Compound, Space group, Case, Method, Remark, Result
Ta2CrCN2, P-6m2, -, DFT-PBEsol, -, "density of states within about 0.2 eV of the Fermi level 0.459 states/eV per atom; Drude plasma energy (mean over directions) 2.268 eV; Drude plasma energy (in the basal plane) 2.671 eV; resistivity times mean free path, ρλ (mean over directions) 23.51 10⁻¹⁶ Ω m²; resistivity times mean free path, ρλ (in the basal plane) 17.65 10⁻¹⁶ Ω m²"
SrSc2SnO6, R32, -, DFT (LDA), -, calculated band gap 1.36 eV
Pt2NiCu3, Cm, -3% isotropic strain within the (001) plane, EAM (force field), -, "energy relative to the unstrained cell 23.12 meV/atom; mean in-plane stress, positive in tension -11.02 GPa"
IrAs3, Im-3, -, HSEsol, -, calculated band gap 0.74 eV
InGaS3, R32, +1.6% isotropic strain within the (0001) plane, DFT-PBE, -, hole mass (harmonic mean over directions) 0.677 m_e
Ge7C5, R3, -, MS2, -, mean electron mass 0.33 m_e
BiSbTe3, -, "sheet, +1% biaxial strain in its plane", PET-MAD-S 1.6 (machine-learned potential), without LO-TO splitting, top optical phonon 172 cm-1
WMoSe4, Pmma, +1% isotropic strain within the (100) plane, PBE+D3(BJ), without LO-TO splitting, top optical phonon 335 cm-1
CuCoNi, I4mm, -, SevenNet-l3i5 (machine-learned potential), -, energy of formation 0.03 eV/atom
BiMnO3, Pm-3m, -, DFT-PBEsol, doubtful: it includes the strain energy of another functional's geometry, energy relative to the R3m structure 84.05 meV/atom
InGa2AlO6, Cm, +1.6% isotropic strain within the (001) plane, DFT-PBE, -, volume 11.8 Å³/atom
CsMgF3, Pm-3m, -, PET-OMat-S (machine-learned potential), -, bulk modulus 64 GPa
GeSi2, P-3m1, +1.2% isotropic strain within the (0001) plane, GFN1-xTB (tight binding), without LO-TO splitting, top optical phonon 417 cm-1
Al8Te3Se3S2, P3m1, -, MACE-MPA-0+D3(BJ) (machine-learned potential), -, shear modulus (Hill average) 14.29 GPa; Young's modulus (Hill average) 36.79 GPa; elastic constant C11 64.66 GPa; elastic constant C12 22.65 GPa; elastic constant C13 17.22 GPa; elastic constant C33 32.56 GPa
GeWO5, I4mm, -, DFT-r2SCAN, -, lattice constant a 5.060 Å; lattice constant c 8.811 Å; density 4.952 g/cm³; mean distance to the nearest neighbour 1.805 Å
Hg5Se2Te3, R3m, +2% isotropic strain within the (001) plane, Stillinger-Weber (force field), -, volume 32.1 Å³/atom